Calculated properties

| Compound | Space group | System | Theory | Average volume per atom [Å^3/atom] |
|---|---|---|---|---|
| AlBN2 | Pm | +0.75% biaxial strain in the (100) plane | LDA | 9.3 |
| HfAu4Zn | P-1 | - | HSE03 | 17.6 |